Calculated properties

[DFT-r2SCAN] low-density a-InGaZnO4 (ρ = 5.53 g/cm³), Ga atom (with a share of the trapped electrons; neighbours O at 1.85, 1.87 and 1.90 Å; nearest metal In at 2.65 Å; 1.79 Å from the defect) at an O vacancy (charge 0; the missing O was bonded to 3 In and 1 Ga; nearest metals In at 1.7 Å, Ga at 1.8 Å, In at 2.4 Å, In at 2.6 Å and Zn at 3.3 Å) (remark: not checked against measurements; a learned potential made the glass; with the core hole its sign may differ): initial-state Ga 1s binding energy relative to the average for gallium in the defect-free film = -0.05 eV, change in the atom's initial-state Ga 1s binding energy on introducing the defect = 0.20 eV